First-principles data

EAM (force field) run on AlPtMg2 in P6_3/mmc finished: lowest zone-center optical phonon frequency (negative if imaginary) = -27.32 cm⁻¹
LAK run on Ti2V2C3 in R3m, +1% biaxial strain in the (0001) plane finished: density of states within about 0.2 eV of the Fermi energy = 0.372 states/eV per atom
GFN1-xTB (tight binding) run on MoWNbSe6 in Cm finished: atomic volume = 18.4 A^3/atom
GGA-PBEsol run on Si5C3 in P-4m2, under 3 GPa pressure finished: atomic volume = 11.6 A^3/atom
optPBE-vdW run on Zn4CoY in F-43m, under 5 GPa pressure finished: theoretical lowest direct bandgap = 0.647 eV
PBEsol+SOC run on Ni2Co3IrRu2 in Pmmm finished: theoretical band gap Eg = 0.00 eV
r²SCAN+D3(BJ) run on SnZrS3Se in Cm finished: density of states within about 0.4 eV of the Fermi energy = 0.119 states/eV per atom
HSE06 run on Ba2RbCsP2 in P-4m2 finished: theoretical lowest direct bandgap = 1.539 eV, arithmetic mean of the Voigt and Reuss shear moduli = 7.38 GPa, Young's modulus (Voigt–Reuss–Hill average) = 19.99 GPa, elastic stiffness coefficient c11 = 33.24 GPa, elastic stiffness coefficient c12 = 23.33 GPa, elastic stiffness coefficient c13 = 12.31 GPa
PET-OMat-S (machine-learned potential) run on Ge3Si2C in Cm, -1% equibiaxial strain in (001) finished: atomic volume = 17.7 A^3/atom
PET-MAD-S 1.6+D3(BJ) (machine-learned potential) run on ZrICl in P-1 finished: atomic volume = 27.3 A^3/atom
r²SCAN run on HfZr2Ag in P4/mmm, +2% biaxial strain in the (110) plane, other dimensions held finished: mean nearest-neighbor separation = 3.091 Å, distance from silver to the closest atom in its first coordination shell = 3.069 Å, d_max from Ag to its first coordination shell = 3.218 Å
GGA-PBEsol run on PtTi2SiGe in Cmmm finished: atomic volume = 15.0 A^3/atom
HSE06 run on Cs2SeS2 in Cmc21, -1% uniaxial strain along [001] finished: CBM effective mass = 0.62 m0
GGA-PBEsol run on Rb2LiSbF6 in Fm-3m finished: theoretical lowest direct bandgap = 4.462 eV
HSE06 run on AlCoRuV in P4mm finished: theoretical band gap Eg = 0.00 eV
HSE06 run on Al2Cr3NbC2 in P3m1 (remark: without LO-TO splitting) finished: top zone-centre optical mode = 713 cm⁻¹